Calculated properties

Q: What does ωB97M-V//ωB97X-D3(BJ) give for dissociative electron attachment to gas-phase Ru(CO)4(OH2) producing Ru(CO)4⁻ and H2O (remark: not checked against measurements)?
A: The Eth (thermochemical, 0 K) is -1.38 eV.